| compound | method | length of the breaking Pt-C bond in the transition state [angstrom] | modulus of the imaginary harmonic frequency of the transition structure on a rigid slab [cm^-1] | q_ads(TS), net Bader charge [e] | ΔE_ZPE‡ for the forward reaction [eV] |
|---|---|---|---|---|---|
| dissociation of adsorbed Pt(CH2CHCH) into adsorbed Pt and CH2CHCH on the Si-terminated (011) surface of PtSi (lattice parameters b < a < c) | rev-vdW-DF2 | 2.88 | 63 | -1.90 | -0.01 |